Calculated properties

compound & space group & theory & result \\
\hline
C$_{22}$H$_{18}$N$_2$O$_4$ & P$\bar{1}$, No. 2 & r2SCAN+rVV10 shifted to the HSE06 gap & static index of refraction (electronic only) 1.85; electronic contribution to the dielectric constant 3.41; refractive index at a wavelength of 589 nm 1.92; double refraction at long wavelengths 0.557; birefringence (λ = 589 nm) 0.648; Abbe number V$_d$ 15 \\
Rb$_4$TlLa$_3$S$_8$ & R$\bar{3}$m, No. 166 & r2SCAN+rVV10 shifted to the HSE06 gap & static index of refraction (electronic only) 2.32; electronic contribution to the dielectric constant 5.37; refractive index at a wavelength of 589 nm 2.44; double refraction at long wavelengths 0.186; birefringence (λ = 589 nm) 0.166; lowest photon energy with direct absorption coefficient α$_{dir}$ ≥ 1 μm⁻¹ 1.34 eV \\
Rb$_3$ScPu$_2$S$_6$ & C2/m, No. 12 & r2SCAN+rVV10 shifted to the HSE06 gap & static index of refraction (electronic only) 2.18; electronic contribution to the dielectric constant 4.77; refractive index at a wavelength of 589 nm 2.31; double refraction at long wavelengths 0.199; birefringence (λ = 589 nm) 0.294; lowest photon energy with direct absorption coefficient α$_{dir}$ ≥ 1 μm⁻¹ 2.53 eV \\
YBiNi2O6 & R3 & r2SCAN+U shifted to the HSE06 gap & static index of refraction (electronic only) 2.22; electronic contribution to the dielectric constant 4.91; refractive index at a wavelength of 589 nm 2.35; double refraction at long wavelengths 0.091; birefringence (λ = 589 nm) 0.121; lowest photon energy with direct absorption coefficient α$_{dir}$ ≥ 1 μm⁻¹ 2.60 eV \\